Simulation summary

Sr2CoF6 in P2_1/c, no. 14 | r²SCAN+U | magnetic moment 0.33 μ_B/atom
Ti2Rh5GaB2 in P4/mbm, no. 127 | r2SCAN meta-GGA | magnetic moment 0.00 μ_B/atom
Sc3CoRu2Ga3 in P-62m | r2SCAN meta-GGA | magnetic moment 0.05 μ_B/atom
Li3PuTi2Se6 in C2/m | r2SCAN meta-GGA | magnetic moment 0.58 μ_B/atom
Sr2GdUO6 in Fm-3m, no. 225 | r²SCAN+U | magnetic moment 0.80 μ_B/atom
KTl3U2S6 in C2/m | r²SCAN+rVV10 | magnetic moment 0.00 μ_B/atom
NbCrGe in Pnma, no. 62 | r2SCAN meta-GGA | magnetic moment 0.00 μ_B/atom
K2Ce2TiS6 in C2/m, no. 12 | r²SCAN+rVV10 | magnetic moment 0.18 μ_B/atom
Cu2FeSbO6 in P1, no. 1 | r²SCAN+U | magnetic moment 0.00 μ_B/atom
Cr2ZrO7 in Pnnm, no. 58 | r²SCAN+U | magnetic moment 0.20 μ_B/atom
Cs3Np2OCl10 in C2/m | r²SCAN+U | magnetic moment 0.31 μ_B/atom
TiVZn6 in P-6m2, no. 187 | r2SCAN meta-GGA | magnetic moment 0.00 μ_B/atom
Ba2CeYO6 in P21/c | r2SCAN meta-GGA | magnetic moment 0.10 μ_B/atom
RaTc2P2 in I4/mmm, no. 139 | r2SCAN meta-GGA | magnetic moment 0.13 μ_B/atom
MnFeSb6 in C2/m, no. 12 | r²SCAN+rVV10 | magnetic moment 0.38 μ_B/atom
VMnAl2 in F-43m, no. 216 | r2SCAN meta-GGA | magnetic moment 0.07 μ_B/atom
lithium chromium pyrophosphate in P2_1, no. 4 | r²SCAN+U | magnetic moment 0.27 μ_B/atom
BaRuSbO6 in P312 | r2SCAN meta-GGA | magnetic moment 0.00 μ_B/atom
WFe2Ni9 in P4/mmm, no. 123 | r2SCAN meta-GGA | magnetic moment 0.00 μ_B/atom
BaIrTeO6 in P312, no. 149 | r2SCAN meta-GGA | magnetic moment 0.11 μ_B/atom
La4AuAsTe2 in P2/m | r²SCAN+rVV10 | magnetic moment 0.07 μ_B/atom
Cs3Ca4F12 in Im-3m, no. 229 | r2SCAN meta-GGA | magnetic moment 0.05 μ_B/atom
Ti2V11 in R-3m | r2SCAN meta-GGA | magnetic moment 0.13 μ_B/atom
CuCdSnO4 in Imma | r²SCAN+U | magnetic moment 0.00 μ_B/atom
YMnRhSi2 in I-4m2 | r2SCAN meta-GGA | magnetic moment 0.00 μ_B/atom
Nb4SiSe8 in R3m, no. 160 | r2SCAN meta-GGA | magnetic moment 0.00 μ_B/atom
TlUCl5 in C2/c, no. 15 | r²SCAN+U | magnetic moment 0.00 μ_B/atom
Fe5As in Cmmm | r2SCAN meta-GGA | magnetic moment 2.23 μ_B/atom
Mn31Si12 in P321, no. 150 | r2SCAN meta-GGA | magnetic moment 0.06 μ_B/atom
La3Ag2In4 in C2/m, no. 12 | r2SCAN meta-GGA | magnetic moment 0.09 μ_B/atom
C14H26MnO20S2 in P-1, no. 2 | r²SCAN+U+rVV10 | magnetic moment 0.08 μ_B/atom
ScFeNiAl in F-43m | r2SCAN meta-GGA | magnetic moment 0.00 μ_B/atom